DFT results

Q: What does r2SCAN+rVV10 give for C26H24Cl2CoN4O8 (P-1)?
A: The Cl quadrupolar coupling magnitude is 68.4 MHz and the maximum chlorine nuclear quadrupole resonance (NQR) frequency is 34.3 MHz.

Task: estimate the r2SCAN+rVV10 result for BaBiS2F (No. 129).
Answer: Bi quadrupolar coupling magnitude 691 MHz, maximum bismuth nuclear quadrupole resonance (NQR) frequency 115 MHz, electric field gradient (EFG) V_zz at fluorine nuclei 1.20 ×10²¹ V/m² and η_Q(F) 0.00

Q: What does r2SCAN give for TaNi4B2 (Cmmm)?
A: The B quadrupolar coupling magnitude is 0.310 MHz and the maximum boron nuclear quadrupole resonance (NQR) frequency is 0.155 MHz.

Q: What does r2SCAN give for Mg2GaTaN4 (No. 31)?
A: The Ga quadrupolar coupling magnitude is 6.81 MHz, the maximum gallium nuclear quadrupole resonance (NQR) frequency is 3.65 MHz, the electric field gradient (EFG) V_zz at tantalum nuclei is 15.2 ×10²¹ V/m², the η_Q(Ta) is 0.77, the Ta quadrupolar coupling magnitude is 1165 MHz and the maximum tantalum nuclear quadrupole resonance (NQR) frequency is 234 MHz.

Q: What does r2SCAN give for BaPd4BiAs2 (No. 123)?
A: The Bi quadrupolar coupling magnitude is 84.0 MHz, the maximum bismuth nuclear quadrupole resonance (NQR) frequency is 14.0 MHz, the electric field gradient (EFG) V_zz at arsenic nuclei is -2.85 ×10²¹ V/m², the η_Q(As) is 0.00, the As quadrupolar coupling magnitude is 21.4 MHz and the maximum arsenic nuclear quadrupole resonance (NQR) frequency is 10.7 MHz.

Task: estimate the r2SCAN result for CaCoGa3 (No. 107).
Answer: Co quadrupolar coupling magnitude 26.0 MHz and maximum cobalt nuclear quadrupole resonance (NQR) frequency 5.56 MHz

Q: What does r2SCAN+rVV10 give for CsZnPS4 (No. 11)?
A: The Zn quadrupolar coupling magnitude is 13.8 MHz, the maximum zinc nuclear quadrupole resonance (NQR) frequency is 3.92 MHz, the electric field gradient (EFG) V_zz at phosphorus nuclei is 1.02 ×10²¹ V/m² and the η_Q(P) is 0.46.

Q: What does r2SCAN+rVV10 give for CsMgAsCl6 (No. 149)?
A: The Mg quadrupolar coupling magnitude is 0.208 MHz, the maximum magnesium nuclear quadrupole resonance (NQR) frequency is 0.062 MHz, the electric field gradient (EFG) V_zz at arsenic nuclei is -0.27 ×10²¹ V/m², the η_Q(As) is 0.00, the As quadrupolar coupling magnitude is 2.01 MHz and the maximum arsenic nuclear quadrupole resonance (NQR) frequency is 1.01 MHz.